Calculated properties

SrMnGa2Ge in P2/m, Al substituting for Ga (Al_Ga), 1 in 12; r²SCAN+rVV10; density of electronic states g(E) within roughly 0.4 eV on either side of the Fermi level 0.402 states/eV per atom; DOS spin polarization near E_F 14.82 %; net μ_spin per cell 11.01 Bohr magnetons; maximum spin magnetic moment on a single atom 2.247 Bohr magnetons